{"formula": "BiO₂ (bismuth dioxide)", "sg": "C2/c", "xc": "DFT (r2SCAN)", "magnetization M [μ_B/atom]": 0.00}
{"formula": "Bi2SbTe4", "sg": "R-3m", "xc": "r²SCAN+rVV10", "magnetization M [μ_B/atom]": 0.00}
{"formula": "CoFeO3", "sg": "Pnma", "xc": "r²SCAN+U", "magnetization M [μ_B/atom]": 0.00}
{"formula": "CsRb4SnP3", "sg": "P21/c", "xc": "r²SCAN+rVV10", "magnetization M [μ_B/atom]": 0.00}